{"formula": "orthorhombic Ir5Ta", "sg": "Cmmm", "xc": "vdW-DF2", "average volume per atom [Å^3/atom]": 16.2}
{"formula": "monoclinic SnTiHfS6", "sg": "Cm", "case": "atomically thin sheet, 2-layer", "xc": "TASK", "remark": "doubtful", "ionization potential [eV]": 6.91}